Crystal; Space group; System; Method; Remark; Mean biaxial stress (tension positive) [GPa]
Y3ScCu4; Im-3m; +3% biaxial strain in the (001) plane; r2SCAN; -; 3.815
GeSi₂N₄; P2₁/m; -2% biaxial strain parallel to (001); PBEsol; -; -8.662
YCu₄Al₈; I4/mmm; +2% biaxial strain parallel to (100); PBE; doubtful; 3.859
NiCu₃; R3̄m; -0.5% biaxial strain parallel to (0001); PBE; doubtful; -1.553
ordered W₀.₈Mo₀.₂N; P6̄m2; +0.8% biaxial strain parallel to (0001); PBEsol; -; 4.729
Ge₂Ga₂Te₅; P3̄m1; +1.2% biaxial strain parallel to (0001); LDA; -; 0.982
ordered In₁.₅Ga₀.₅O₃; R3; +3% equibiaxial strain in (0001), other strain components zero; PBE; -; 10.71
ordered K₀.₅Na₁.₅Ga₃; I4mm; +3% equibiaxial strain in (001), other strain components zero; LDA; -; 2.738